DFT results

Q: What does ωB97X-D3(BJ) give for the ligand redistribution MoOCl4(g) + GeH4(g) → MoH(O)Cl3(g) + GeH3Cl(g)?
A: The Mo-Cl distance (reacting bond in the first reactant) is 2.27 Å, the Mo-Cl Mayer bond order (reacting bond in the first reactant) is 1.09, the Hirshfeld charge on the Mo in the first reactant is 0.82 e, the Ge-H distance (reacting bond in the second reactant) is 1.53 Å, the Ge-H Mayer bond order (reacting bond in the second reactant) is 0.96 and the Hirshfeld charge on the Ge in the second reactant is 0.24 e.

Task: estimate the harmonic transition-state theory on optB88-vdW//rev-vdW-DF2 result for the reaction CH3OH* → CH3O* + H* on Si-terminated ZrSi2(021) (axes c < a < b) (remark: the same calculation in rev-vdW-DF2 missed its lab check on barriers).
Answer: log10 of the forward rate constant in s⁻¹ (200 °C) 10.9, log10 of the forward rate constant in s⁻¹ (300 °C) 11.3, log10 of the forward rate constant in s⁻¹ (400 °C) 11.5, log10 of the backward rate constant in s⁻¹ (300 °C, per site at unit coverages) -2.4 and log10 of the reaction probability per collision from the gas (300 °C) 0.0

Task: estimate the r2SCAN meta-GGA result for gold on the silicon site in TiSi2 (titanium disilicide) (Cmcm) (the lowest of the inequivalent sites) (remark: not checked against measurements).
Answer: solution energy (against bulk Au and bulk Si) 0.21 eV

Task: estimate the r2SCAN on r2SCAN+rVV10 geometries result for the reaction Sn-O + HBr → Sn-Br + H-O of one molecule with one Sn-O bond in amorphous SnO2 network (at one 2.17 Å bond picked as typical, with the attacked Sn bonded to 6 O, and the leaving O to 3 Sn at angles of 101° and 106° to the bond) (remark: the same calculation in r2SCAN+rVV10 missed its lab check on reaction energies; a learned potential made the glass; other bonds change too; the search is unsure in glasses with a metal; the molecule falls apart with no barrier).
Answer: reaction energy (from the free gas and the empty glass, negative if favourable) 1.86 eV

Q: What does r2SCAN+rVV10 give for the Ni monomer at an A step (square microfacet) on Ir(111) (remark: functionals disagree on its spin)?
A: The energy at the step's foot relative to the terrace is -1.170 eV.

Q: What does LC-ωPBE-D3(BJ)/SMD//B3LYP-D4 give for Si(NHSiH3)(NH2)2-NHSiH3 + HO2⁻ (O-O intact) in aqueous solution, Si-N bond cleavage (silicon nitride cluster model) (3 further explicit waters, etchant at 1 mol/L, associative path) (remark: this method missed its lab check; the change with temperature is unreliable; ωB97M-V's Si-N barriers are far below those from measured etch rates)?
A: The log10 of the Eyring rate per bond in s⁻¹ (80 °C, 1 mol/L of etchant) is 2.7.

Task: estimate the DD-PBE0 on HSE06 geometries result for interstitial Si in 3C-SiC (F-43m) (3C polytype, charge +3, spin 1/2, about C3v symmetry, nucleus: C with 4 Si at 1.87 to 1.91 Å, 4.73 Å from the atom with the most spin, mean of 3 alike) (remark: the cell is far too small for this state).
Answer: isotropic ¹³C hyperfine coupling a 22.4 MHz, axial ¹³C hyperfine coupling b (A∥ = a + 2b) 0.04 MHz and net spin on the atom (in its Voronoi cell) 0.004 electrons

Q: What does transition-state theory on r2SCAN+rVV10 give for the reaction O-H* + WF6 → O-WF5* + HF (first ligand exchange) on (010)-oriented β-Ga2O3 with a hydroxylated surface, 5.8 terminal and 5.8 bridge-bonded OH per nm² (1.37 nm² cell) (remark: this method missed its lab check on barriers; a higher saddle may lie on the way; a lower path may exist; a more strongly bound state lies off this path)?
A: The log10 of the rate constant of crossing the barrier in s⁻¹ (from the adsorbed state, 100 °C) is 5.5, the log10 of the rate constant of crossing the barrier in s⁻¹ (from the adsorbed state, 200 °C) is 7.0, the log10 of the rate constant of crossing the barrier in s⁻¹ (from the adsorbed state, 300 °C) is 7.9 and the log10 of the rate constant of crossing the barrier in s⁻¹ (from the adsorbed state, 400 °C) is 8.6.